Formula	System	Functional	Remark	Result
nitrided SiO2 on Si(001)	N dangling bond (backed by two Si) with Se in place of the N (charge 0; 2.1 Å into the amorphous SiO2 from the interface; nearest its centre are Se at 0.0 Å, Si at 2.2 Å and Si at 2.2 Å) in a stack	PBEsol on HSE06 geometries	atoms' shifts narrowly missed their lab check; one small model of the interface	defect-induced ΔE_B(O 1s) (initial state, averaged over 2 atoms 3.2 Å from the defect center, lower of 2 distinct values there) 0.14 eV; mean initial-state O 1s core-electron binding energy shift (ΔCEBE) induced by the defect on 2 atoms lying 3.2 Å from its centre, the higher in value of 2 classes at that radius 0.21 eV; change in O 1s binding energy on introducing the defect (initial-state model, 2-atom average at 3.3 Å from the defect centre) 0.02 eV; initial-state contribution to the defect-induced Si 2p binding-energy shift of an atom 3.4 Å from the defect's center -0.05 eV; initial-state contribution to the defect-induced Si 2p binding-energy shift of an atom 3.5 Å from the defect's center -0.04 eV; initial-state contribution to the defect-induced Si 2p binding-energy shift of an atom 3.6 Å from the defect's center 0.07 eV
SiO2 film on (11-20)-oriented 4H-SiC	interstitial C (charge -1; spin moment 1 μB; 4.5 Å into the amorphous SiO2 from the interface; nearest its centre are C at 0.0 Å, O at 1.4 Å and Si at 1.8 Å) in a stack	PBEsol on HSE06 geometries	atoms' shifts narrowly missed their lab check; one small model of the interface	initial-state contribution to the defect-induced O 1s binding-energy shift of an atom 3.9 Å from the defect's center -0.17 eV; initial-state contribution to the defect-induced O 1s binding-energy shift of an atom 4.0 Å from the defect's center -0.26 eV; initial-state contribution to the defect-induced Si 2p binding-energy shift of an atom 4.1 Å from the defect's center -0.71 eV
amorphous SiO2 film on amorphous InGaZnO4	O vacancy with added 2 H (charge +4; 0.8 Å into the amorphous SiO2 from the interface; nearest its centre are H at 1.4 Å, H at 1.6 Å and O at 1.8 Å) in a stack	PBEsol on HSE06 geometries	atoms' shifts narrowly missed their lab check; one small model of the interface; includes a wider rearrangement of the stack; the passivant doesn't stay bonded at the defect	initial-state contribution to the defect-induced O 1s binding-energy shift of an atom 2.6 Å from the defect's center 1.73 eV; initial-state contribution to the defect-induced Zn 2p binding-energy shift of an atom 2.7 Å from the defect's center 1.17 eV; initial-state contribution to the defect-induced Si 2p binding-energy shift of an atom 3.1 Å from the defect's center 1.61 eV; defect-induced initial-state O 1s binding-energy shift for one atom 3.2 Å from the defect center (lower-valued of 2 site types at that distance) 1.47 eV; defect-induced O 1s BE shift without final-state effects (one atom 3.2 Å from the defect center, higher signed value of the 2 site types there) 2.25 eV; initial-state contribution to the defect-induced O 1s binding-energy shift of an atom 3.3 Å from the defect's center 1.60 eV
m-phase HfO2(001) on an amorphous SiO2 layer	O vacancy with added 2 H (charge +2; 0.9 Å into the monoclinic HfO2 from the interface; nearest its centre are H at 1.0 Å, O at 1.8 Å and Hf at 1.9 Å) in a stack	PBEsol on HSE06 geometries	atoms' shifts narrowly missed their lab check; one small model of the interface	change in O 1s binding energy on introducing the defect (initial-state model, single-atom value, highest among 3 kinds of site 3.0 Å from the defect centre) 0.90 eV; initial-state contribution to the defect-induced O 1s binding-energy shift of an atom 3.4 Å from the defect's center 0.94 eV; initial-state contribution to the defect-induced Hf 4f binding-energy shift of an atom 3.4 Å from the defect's center 0.51 eV; defect-induced initial-state O 1s binding-energy shift for one atom 3.5 Å from the defect center (lower-valued of 2 site types at that distance) 0.48 eV; defect-induced O 1s BE shift without final-state effects (one atom 3.5 Å from the defect center, higher signed value of the 2 site types there) 0.58 eV; initial-state contribution to the defect-induced O 1s binding-energy shift of an atom 3.6 Å from the defect's center 0.57 eV
TiN(001)/a-HfO2/TiN(001) MIM structure with 5.2 added oxygen atoms per nm²	Ti on Hf's site (2.6 Å into the amorphous HfO2 from the electrode's outer plane; nearest its centre are Ti at 0.0 Å, O at 1.8 Å and O at 2.0 Å) in a stack	PBEsol on r²SCAN geometries	atoms' shifts narrowly missed their lab check; one small model of the interface; the stack has a lower, rebuilt form	initial-state contribution to the defect-induced O 1s binding-energy shift of an atom 1.8 Å from the defect's center 0.42 eV; defect-induced ΔE_B(O 1s) (initial state, averaged over 2 atoms 2.0 Å from the defect center, lower of 2 distinct values there) 0.12 eV; defect-induced O 1s BE shift without final-state effects (one atom 2.0 Å from the defect center, higher signed value of the 2 site types there) 0.23 eV; initial-state contribution to the defect-induced O 1s binding-energy shift of an atom 2.1 Å from the defect's center 0.06 eV; initial-state contribution to the defect-induced O 1s binding-energy shift of an atom 2.4 Å from the defect's center -0.04 eV; initial-state contribution to the defect-induced N 1s binding-energy shift of an atom 2.7 Å from the defect's center -0.04 eV
lanthanum-doped HfO2/SiO2 on (001) silicon	Si dangling bond (backed by three Si) (charge -1; 0.4 Å into the Si from the Si/SiO2 interface at the channel's lower face; nearest its centre are Si at 0.0 Å, Si at 2.3 Å and Si at 2.4 Å) in a stack	PBEsol on HSE06 geometries	atoms' shifts narrowly missed their lab check; one small model of the interface	defect-induced initial-state O 1s binding-energy shift for one atom 3.5 Å from the defect center (lower-valued of 2 site types at that distance) -0.38 eV; defect-induced O 1s BE shift without final-state effects (one atom 3.5 Å from the defect center, higher signed value of the 2 site types there) -0.19 eV; initial-state contribution to the defect-induced Si 2p binding-energy shift of an atom 3.6 Å from the defect's center -0.32 eV; initial-state contribution to the defect-induced O 1s binding-energy shift of an atom 3.6 Å from the defect's center -0.24 eV; initial-state contribution to the defect-induced O 1s binding-energy shift of an atom 3.7 Å from the defect's center -0.21 eV; change in Si 2p binding energy on introducing the defect (initial-state model, 2-atom average at 3.7 Å from the defect centre) -0.35 eV